Simulation summary

- cubic barium cerate, (310) face: DFT (r2SCAN) (remark: perhaps lowered by a distortion) surface energy 0.85 J/m²
- orthorhombic MgPd2Sn2 intermetallic (space group #59): DFT (r2SCAN) formation energy -0.55 eV per atom
- orthorhombic Hf2Pt3 intermetallic (space group #63): r2SCAN+rVV10 shear modulus 65 GPa, Young's modulus 176 GPa
- rhombohedral K2TlGdI6 (potassium thallium gadolinium iodide) (space group #146): hybrid DFT (HSE06) calculated band gap 3.83 eV